DFT results

When the strontium platinum antimonide SrPtSb2 (space group Cmcm, orthorhombic) is calculated with DFT-r2SCAN, the electrical resistivity at 300 K is 39 micro-ohm cm.
When Ba8CuZnGa2N8 (space group C2/m) is calculated with optB86b-vdW, the density is 5.59 g/cm3, the ΔE vs. competing phases is 42 meV per atom and the density of states at the Fermi level is 0.22 per eV per atom.
When the iron cobalt silicide Fe3CoSi4 (space group P1, triclinic) is calculated with DFT-r2SCAN, the density is 6.51 g/cm3, the ΔE vs. competing phases is 0 meV per atom, the crystal binding energy relative to isolated atoms is 5.01 eV atom⁻¹ and the density of states at the Fermi level is 0.17 per eV per atom.
We ran r2SCAN+rVV10, for the best-conducting or the mean polarisation on the tantalum carbide Ta3C2 (space group R-3m, rhombohedral) (remark: above a zero of ε1 at 1.62 eV that is too damped to count) and found that its lowest plasmon energy (best-conducting or mean polarization) is 22.86 eV.